w-AlN, defect pair of B on the Al site and Si on the Al site, charge 0, spin 1/2, about C1 symmetry, nucleus: Al with 4 N at 1.88 to 1.93 Å, 2.48 Å from the atom with the most spin by HSE06 → ²⁷Al C$_Q$ -2.32 MHz, asymmetry of the EFG tensor 0.12, integrated spin magnetization in the atom's Voronoi volume 0.067 electrons, s contribution to the site's PAW-sphere spin magnetisation -0.001 electrons, atomic p spin population ρ$_p$ (PAW sphere) 0.010 electrons, integrated d spin density inside the atomic PAW sphere 0.014 electrons
amorphous 4:2:3 indium-gallium-zinc oxide, metal atom (of those within 4 Å) whose 1s level changes most at an O vacancy (charge +2) by HSE06 ΔSCF on r2SCAN geometries (remark: not checked against measurements; a learned potential made the glass; some sites include a lasting rearrangement of the glass) → 1σ spread of the In 3d core-level binding-energy shift over 11 sites where that atom is In 0.24 eV